Computed values

Ti on W's site beside an adatom of H in free-standing monolayer 2H-WS2; rev-vdW-DF2 (remark: the same atoms are lower as another defect; not checked against measurements); binding energy (positive if they attract) (between neutral defects) 1.55 eV
Cu2Al3 [P-3m1], Al vacancy; r²SCAN (remark: not checked against measurements; its lowest form is Cu vacancy plus Cu on Al's site); binding energy (positive if they attract) (Cu vacancy and Cu on Al's site) 0.12 eV
Ta on Mo's site beside a vacancy of Te in free-standing monolayer 2H-MoTe2; HSE06 (remark: not checked against measurements); binding energy (positive if they attract) (between neutral defects) 0.22 eV
N_Se–V_Se complex with the vacancy across the layer in free-standing monolayer 2H-MoSe2; HSE06 (remark: not checked against measurements); binding energy (positive if they attract) (between neutral defects) 1.20 eV
Mo-site Y paired with a neighbouring S vacancy in free-standing ML 2H-MoS2; HSE06 (remark: not checked against measurements); binding energy (positive if they attract) (between neutral defects) 0.85 eV
B on N's site beside a vacancy of N in free-standing monolayer h-BN; r²SCAN+rVV10 (remark: depends on the cell's size; not checked against measurements); binding energy (positive if they attract) (between neutral defects) 2.09 eV
Re on W's site beside an adatom of H in free-standing monolayer 2H-WSe2; r²SCAN+rVV10 (remark: the same atoms are lower as another defect; not checked against measurements); binding energy (positive if they attract) (between neutral defects) 0.96 eV
Al5W intermetallic [P6_322, #182], Al-W divacancy; PBEsol (remark: not checked against measurements); binding energy (positive if they attract) (Al vacancy and W vacancy) 0.31 eV